First-principles data

DFT-PBEsol run on La₅SnTe₄ (I4/m) finished: elastic constant C33 = 157.1 GPa, elastic constant C44 = 13.92 GPa, Poisson's ratio (Hill average) = 0.293, longitudinal speed of sound in a polycrystal = 3.817 km/s, transverse speed of sound in a polycrystal = 2.066 km/s, elastic Debye temperature = 214.0 K
DFT-PBEsol run on Sc₈InS₄ (I4/m) finished: elastic constant C33 = 154.3 GPa, elastic constant C44 = 52.54 GPa, Poisson's ratio (Hill average) = 0.293, longitudinal speed of sound in a polycrystal = 5.918 km/s, transverse speed of sound in a polycrystal = 3.203 km/s, elastic Debye temperature = 392.0 K
DFT-PBEsol run on CrNi₅Zn₄ (P4/mmm) finished: elastic constant C33 = 232.4 GPa, elastic constant C44 = 123.0 GPa, Poisson's ratio (Hill average) = 0.312, longitudinal speed of sound in a polycrystal = 5.742 km/s, transverse speed of sound in a polycrystal = 2.999 km/s, elastic Debye temperature = 445.0 K
DFT-PBEsol run on Zr₅TaZn₄ (P4/mmm) finished: elastic constant C33 = 139.5 GPa, elastic constant C44 = 68.90 GPa, Poisson's ratio (Hill average) = 0.362
DFT-r2SCAN run on La₆IrTe₂ (P6̄2m) finished: elastic constant C33 = 88.04 GPa, elastic constant C44 = 32.46 GPa, Poisson's ratio (Hill average) = 0.283, longitudinal speed of sound in a polycrystal = 3.369 km/s, transverse speed of sound in a polycrystal = 1.853 km/s, elastic Debye temperature = 196.0 K
DFT-PBEsol run on Ba₂AuCuAs₂ (P6̄m2) finished: elastic constant C33 = 76.84 GPa, elastic constant C44 = 32.05 GPa, Poisson's ratio (Hill average) = 0.264, longitudinal speed of sound in a polycrystal = 3.727 km/s, transverse speed of sound in a polycrystal = 2.109 km/s, elastic Debye temperature = 237.2 K
DFT-PBEsol run on Hf₂Ni₄ZnIn (P3̄m1) finished: elastic constant C33 = 239.9 GPa, elastic constant C44 = 55.85 GPa, Poisson's ratio (Hill average) = 0.346, longitudinal speed of sound in a polycrystal = 4.654 km/s, transverse speed of sound in a polycrystal = 2.261 km/s, elastic Debye temperature = 308.9 K
DFT-r2SCAN run on Sr₂MgS₂I₂ (I4/mmm) finished: elastic constant C33 = 52.98 GPa, elastic constant C44 = 13.19 GPa, Poisson's ratio (Hill average) = 0.275, longitudinal speed of sound in a polycrystal = 3.925 km/s, transverse speed of sound in a polycrystal = 2.187 km/s, elastic Debye temperature = 234.3 K
DFT-PBEsol run on CsNaSb (I4/mmm) finished: elastic constant C33 = 33.67 GPa, elastic constant C44 = 3.55 GPa, Poisson's ratio (Hill average) = 0.292, longitudinal speed of sound in a polycrystal = 2.498 km/s, transverse speed of sound in a polycrystal = 1.355 km/s, elastic Debye temperature = 131.0 K
DFT-PBEsol run on La₂Y₄Sn₃O₂ (I4/mmm) finished: elastic constant C33 = 135.2 GPa, elastic constant C44 = 33.41 GPa, Poisson's ratio (Hill average) = 0.263, longitudinal speed of sound in a polycrystal = 4.631 km/s, transverse speed of sound in a polycrystal = 2.627 km/s, elastic Debye temperature = 297.8 K
DFT-PBEsol run on HfNbAg (P4/nmm) finished: elastic constant C33 = 206.7 GPa, elastic constant C44 = 65.00 GPa, Poisson's ratio (Hill average) = 0.321, longitudinal speed of sound in a polycrystal = 4.423 km/s, transverse speed of sound in a polycrystal = 2.273 km/s, elastic Debye temperature = 287.4 K
DFT-r2SCAN run on CaAgNi4 (I-4m2) finished: elastic constant C33 = 203.2 GPa, elastic constant C44 = 67.09 GPa, Poisson's ratio (Hill average) = 0.299, longitudinal speed of sound in a polycrystal = 5.273 km/s, transverse speed of sound in a polycrystal = 2.821 km/s, elastic Debye temperature = 391.3 K
DFT-HSE06 run on PtAuGa₂ (P3̄m1) finished: elastic constant C33 = 305.5 GPa, elastic constant C44 = 41.07 GPa, Poisson's ratio (Hill average) = 0.427
DFT-PBEsol run on Co₃Al₄ (R3̄m) finished: elastic constant C33 = 278.8 GPa, elastic constant C44 = 80.90 GPa, Poisson's ratio (Hill average) = 0.258, longitudinal speed of sound in a polycrystal = 7.253 km/s, transverse speed of sound in a polycrystal = 4.144 km/s, elastic Debye temperature = 588.5 K
DFT-HSE06 run on RuSn2 (I4/mcm) finished: elastic constant C33 = 237.3 GPa, elastic constant C44 = 73.03 GPa, Poisson's ratio (Hill average) = 0.275, longitudinal speed of sound in a polycrystal = 4.978 km/s, transverse speed of sound in a polycrystal = 2.773 km/s, elastic Debye temperature = 342.9 K
DFT-PBEsol run on InBP₂ (P3m1) finished: elastic constant C33 = 261.0 GPa, elastic constant C44 = 33.69 GPa, Poisson's ratio (Hill average) = 0.315, Vickers hardness (empirical estimate) = 5.592 GPa, longitudinal speed of sound in a polycrystal = 5.584 km/s, transverse speed of sound in a polycrystal = 2.902 km/s
DFT-PBEsol run on Ta₂V₂CN₃ (P3m1) finished: elastic constant C33 = 416.9 GPa, elastic constant C44 = 23.78 GPa, Poisson's ratio (Hill average) = 0.431, longitudinal speed of sound in a polycrystal = 5.578 km/s, transverse speed of sound in a polycrystal = 1.937 km/s, elastic Debye temperature = 287.6 K
DFT-PBEsol run on Ti₇Ni₃ (P6₃mc) finished: elastic constant C33 = 153.1 GPa, elastic constant C44 = 27.57 GPa, Poisson's ratio (Hill average) = 0.429, longitudinal speed of sound in a polycrystal = 5.396 km/s, transverse speed of sound in a polycrystal = 1.902 km/s, elastic Debye temperature = 262.2 K
DFT-PBEsol run on SrCu2SiS4 (I-42m) finished: elastic constant C33 = 56.03 GPa, elastic constant C44 = 25.99 GPa, Poisson's ratio (Hill average) = 0.351, longitudinal speed of sound in a polycrystal = 4.857 km/s, transverse speed of sound in a polycrystal = 2.325 km/s, elastic Debye temperature = 290.9 K
DFT-PBEsol run on TiNbNi₂Zn₂ (P3̄m1) finished: elastic constant C33 = 315.3 GPa, elastic constant C44 = 54.68 GPa, Poisson's ratio (Hill average) = 0.305, longitudinal speed of sound in a polycrystal = 5.791 km/s, transverse speed of sound in a polycrystal = 3.069 km/s, elastic Debye temperature = 432.8 K
DFT-PBEsol run on AgAl₅Se₈ (P4̄2m) finished: elastic constant C33 = 44.77 GPa, elastic constant C44 = 18.84 GPa, highest zone-centre vibration of the computed cell = 418.9 cm⁻¹, Poisson's ratio (Hill average) = 0.287, longitudinal speed of sound in a polycrystal = 3.816 km/s, transverse speed of sound in a polycrystal = 2.087 km/s
DFT-PBEsol run on IrCoCu₂Al₆ (P3m1) finished: elastic constant C33 = 298.5 GPa, elastic constant C44 = 78.49 GPa, Poisson's ratio (Hill average) = 0.253
DFT-PBEsol run on Zr5Ge3N (P63/mcm) finished: elastic constant C33 = 274.5 GPa, elastic constant C44 = 94.55 GPa, Poisson's ratio (Hill average) = 0.229
DFT-PBEsol run on Y₃Ag₂In (P4/mmm) finished: elastic constant C33 = 98.12 GPa, elastic constant C44 = 41.04 GPa, Poisson's ratio (Hill average) = 0.319, longitudinal speed of sound in a polycrystal = 3.996 km/s, transverse speed of sound in a polycrystal = 2.059 km/s, elastic Debye temperature = 238.4 K